Crystal & Symmetry & Case & Functional & Remark & Result \\
\hline
IrSi & Pnma & interstitial Os & optB86b-vdW on r²SCAN geometries & not checked against measurements & solution energy of Os relative to bulk Os 2.63 eV \\
the gas-phase abstraction BBr3 + GeH3 → BBr2 + GeH3Br & - & - & r²SCAN-D4//ωB97X-D3(BJ) & - & molar reaction enthalpy Δ$_r$H at T = 298 K 56.5 kJ/mol \\
reaction Ti(CH3CH(CH3)O)4* → Ti(CH3CH(CH3)O)3* + CH3CH(CH3)O* on Si/Ti-terminated C54-TiSi2(131) (axes a < b < c) & - & - & rev-vdW-DF2 & the barrier may be too low, as DFT didn't follow the whole path & length of the breaking Ti-O bond in the transition state 2.78 Å; TS imaginary mode frequency with a frozen slab (absolute value) 24 cm^-1; q$_{Bader}$(ads) at the TS -0.39 e; change in forward activation energy on including zero-point energy -0.01 eV \\
amorphous In-Ga-Zn oxide (In:Ga:Zn = 1:3:2) & - & O atom (of a hydroxyl; neighbours Ga at 1.88 Å (which has 5 O), In at 2.59 Å (6 O); H at 0.968 Å; 0.97 Å from the defect) at interstitial H (charge +1; as a hydroxyl; nearest metals Ga at 2.4 Å, Zn at 2.6 Å, In at 3.0 Å, Ga at 3.1 Å and Zn at 3.3 Å) & LAK ΔSCF on r²SCAN geometries & a learned potential made the glass; without the cell's charged background, about 0.2 eV higher per unit of positive charge & E$_B$(O 1s) − ⟨E$_B$(O 1s, defect-free film)⟩ 1.25 eV \\
otherwise H-covered Ge(001)-2×1 & - & reaction Si2Cl6(g) → SiCl3* + SiCl3* (dissociative adsorption) at the two atoms of one dimer (bare Ge and bare Ge), 2.56 nm² cell & r²SCAN+rVV10 & not checked against measurements & energy of adsorption before reaction, with negative values for bound states -0.55 eV \\
low-cristobalite SiO$_2$(101) (single-silanol coverage: 4.9 nm⁻²) & - & band of the O-H stretch of weakly hydrogen-bonded OH bonded to Si (the lower in wavenumber of 2 such; one mode per cell) at the reacting site before the step O-H* + Ir(MeCp)(chd) → O-Ir(chd)* + MeCpH (chd = 1,3-cyclohexadiene), 1.6 nm² surface cell & r²SCAN+rVV10 & such values missed their lab check in r2SCAN+rVV10; rough for a hydrogen-bonded group & Morse estimate of the anharmonic vibrational wave number 3500 cm^-1 \\
reaction Pt(CH2CHCH2)2* → Pt(CH2CHCH2)* + CH2CHCH2* on Si-terminated PtSi(011) (axes b < a < c) precovered with 15.8 Si per nm² & - & supercell area of 1.58 nm² & harmonic transition-state theory on optB88-vdW//rev-vdW-DF2 & the same calculation in rev-vdW-DF2 missed its lab check on clean surfaces' barriers; the surface itself rearranges; the barrier may be far too high, as the path may not begin at the reactant's lowest pose; the search may have missed a lower arrangement of the layer; may be too fast, as any rise to the separated fragments isn't counted & log10 of the rate constant of the forward reaction in s⁻¹ at 200 °C 4.9; log10 of the rate constant of the forward reaction in s⁻¹ at 300 °C 6.2; log10 of the rate constant of the forward reaction in s⁻¹ at 400 °C 7.1 \\
reaction Ru(CH2CHCHCH2)(PhEt)* → Ru(CH2CHCHCH)(PhEt)* + H* on Ru(0001) precovered with 10.1 H per nm² & - & 1.59 nm² cell, PhEt: ethylbenzene & harmonic transition-state theory on RPBE//rev-vdW-DF2 & the search may have missed a lower arrangement of the layer; may be too fast, as any rise to the separated fragments isn't counted & log₁₀ of the reaction probability per gas-surface collision at 300 °C, without blocking by the layer -12.7 \\
reaction SiCl$_4$* → SiCl$_3$* + Cl* on Si-terminated NiSi$_2$(111) precovered with 1.7 PF$_3$ per nm² & - & supercell area of 1.15 nm² & r²SCAN+rVV10//rev-vdW-DF2 & the same calculation in rev-vdW-DF2 missed its lab check on clean surfaces' barriers; only an estimate, as no saddle converged & activation barrier relative to the adsorbed reactant 0.63 eV; transition-state energy relative to that on the clean surface, both referenced to the gas phase -0.20 eV \\
InAlP$_2$:Sn (P-4m2, 12.5% of In sites, [Sn] = 1.4×10²¹ cm⁻³) & - & ordered-alloy model without spin-orbit coupling, periodic arrangement of neutral dopant atoms, undoped bulk r2SCAN cell dimensions & HSE06 on r²SCAN geometries & not checked against measurements; one dopant per cell can't show mixed charge states & number of conduction-band electrons per donor 1 \\
Ge(001)-2×1 with an outermost layer of Si, H-covered & - & reaction H* + H* → H2(g) (recombinative desorption) at neighbouring atoms of two dimers in one row (Si-H and Si-H), 2.56 nm² supercell & RPBE//r²SCAN+rVV10 & not checked against measurements & energy of reaction to the separated products 2.04 eV; reaction energy ΔE before by-product desorption, products adsorbed 2.08 eV; E$_{des}$ (product) -0.04 eV \\
cubic HfC (hafnium monocarbide) & Fm$\bar{3}$m & (111) cleavage, cleaved between atomic layers 1.34 Å apart, one surface Hf-terminated and the other C-terminated & r2SCAN & r2SCAN probably overstates the clean faces' magnetism & unrelaxed E$_{sep}$ (opening δ = 1.05 Å) 6.086 J m⁻²; unrelaxed E$_{sep}$ (opening δ = 1.4 Å) 8.223 J m⁻²; unrelaxed E$_{sep}$ (opening δ = 1.9 Å) 10.223 J m⁻²; unrelaxed E$_{sep}$ (opening δ = 2.6 Å) 10.893 J m⁻²; unrelaxed E$_{sep}$ (opening δ = 3.6 Å) 11.698 J m⁻²; unrelaxed cleavage energy at full separation 11.477 J m⁻² \\
clean m-ZrO$_2$($\bar{1}$11) & - & surface Zr atom (bonded to 6 O, and to Cl of the adsorbate; 1.3 Å below the adsorbate-free surface's top heavy atom; one of 3 alike) beside intact adsorbed TiCl4, adsorption density 0.75 nm⁻² & r²SCAN ΔSCF on r²SCAN+rVV10 geometries & its lab check passed, but had no case like this; its calibration, in a metal, may not carry over; less sure for a transition metal in a compound & E$_B$(Zr 3d5/2) (adsorbate-free surface E$_{vac}$ = 0, calibrated to one experimental line) 186.81 eV \\
the gas-phase dissociative ionization e⁻ + Co(vtms)(CO)2(NO) → Co(CO)2(NO)⁺ + SiMe3(vinyl) + 2 e⁻ & - & vtms: vinyltrimethylsilane & PBE0-D3(BJ)//ωB97X-D3(BJ) & not checked against measurements & 0 K thermochemical limit for the reaction 8.72 eV \\
β-Si3N4(0001) with 6.0 NH2 and 6.0 NH per nm² & - & reaction N-H* + SiH2Me2 → N-SiHMe2* + H2 (first ligand exchange), 1.50 nm² cell & rev-vdW-DF2//r²SCAN+rVV10 & not checked against measurements & energy change on reactant adsorption (adsorbed minus separated) -0.33 eV; reaction energy with reactants and products at infinite separation -0.68 eV; ΔE from infinitely separated reactants to infinitely separated products for the best of the sites tested -0.75 eV; E(adsorbed products before desorption) − E(separated reactants) -0.74 eV; energy cost of releasing the product molecule from the surface into the gas phase 0.07 eV \\
gaseous Si(iPr)Cl2 & - & name: dichloro(isopropyl)silicon & binary-encounter-Bethe (BEB) theory on G0W0 levels//ωB97X-D3(BJ) & not checked against measurements & incident electron energy at maximum ionization cross section 68 eV \\
amorphous InGaZnO_x (In/Ga/Zn molar ratio 2/3/1) & - & O atom (bonded to 1 Ga and 2 Zn; 2.96 Å from the defect) at interstitial H (charge +1; as a hydroxyl; nearest metals Ga at 2.4 Å, Ga at 2.5 Å, Ga at 2.6 Å, In at 2.8 Å and Zn at 2.8 Å) & LAK on r²SCAN geometries & such values missed their lab check; a learned potential made the glass & C_Q (e²qQ/h) of ¹⁷O 3.82 MHz \\
anatase cell of 16 TiO$_2$ units with 1 In and 1 Ta occupying Ti positions & - & Pm-symmetry configuration, lowest in energy of those found, stress σ = 0 & r²SCAN+rVV10 & not checked against measurements & average Ti–ligand bond length 1.949 Å; minimum Ti bond distance d$_{min}$ 1.861 Å; effective coordination number (ECoN) of Ti 5.9; maximum displacement d$_{max}$ of Ti from its ideal site 0.13 Å; average In–ligand bond length 2.089 Å; minimum In bond distance d$_{min}$ 2.045 Å \\
amorphous InGaZnO4 with 6.9 OH per nm² & - & band of the torsion of OH bonded to Mo (mixed with the bend of OH bonded to Mo; one mode per cell) at the reacting site after the step O-MoO2Cl* + H2O → O-MoO2(OH)* + HCl (earlier: MoO2Cl2 binds at O-H and loses Cl as HCl), 1.2 nm² cell & rev-vdW-DF2 & such values missed their lab check in r2SCAN+rVV10; one small patch, and a learned potential made the glass; the product may have lower forms & ν̃_harm 1225 cm^-1 \\
anatase TiO2 & I41/amd & Cu on Ti's site, net spin 4 μB at charge +1 and 3 μB at charge 0 & r2SCAN & the same atoms are lower as another defect; such energies were too low in their lab check & photon energy of vertical emission on electron capture at charge +1, if radiative 1.54 eV \\
bond scission of adsorbed CH$_2$CH(CH$_2$)O that gives CH$_2$CHCH$_2$* and O* on iridium (100) & - & - & rev-vdW-DF2 & this method missed its lab check & activation barrier relative to the adsorbed reactant 0.63 eV \\
AlAs & F-43m & Mg on Al's site at the Al core of the 90° Shockley partial, Burgers vector 1/6⟨112⟩, line along ⟨110⟩, glide plane (111), core structure: glide set, with the double-period reconstruction, one defect per 16.1 Å of line & r2SCAN & not checked against measurements; includes the potential of a charged line, which depends on the cell & (+1/-1) transition level above the bulk valence band maximum for the defect at the dislocation core 1.16 eV \\
amorphous InGaZnO_x (In/Ga/Zn molar ratio 2/1/2) & - & O atom (bonded to 2 In and 2 Zn at 1.91 to 2.20 Å), pristine, quenched model 7 & LAK on r²SCAN geometries & such values missed their lab check; a learned potential made the glass & C_Q (e²qQ/h) of ¹⁷O -2.16 MHz \\
amorphous indium-gallium oxide (1:1 In:Ga) & - & O atom (bonded to 2 In and 1 Ga; 2.84 Å from the defect) at interstitial H (charge -1; as H on metal; nearest metals In at 1.7 Å, Ga at 2.7 Å, In at 2.8 Å, Ga at 2.8 Å and Ga at 3.4 Å) & LAK on r²SCAN geometries & such values missed their lab check; a learned potential made the glass; usually not the lowest form at this charge & C_Q (e²qQ/h) of ¹⁷O 5.75 MHz \\